Simulation summary

At the DFT-LDA level, tetragonal Al2GaInN4 (#115) (remark: without LO-TO splitting) shows a highest Γ-point phonon frequency of 775 cm⁻¹.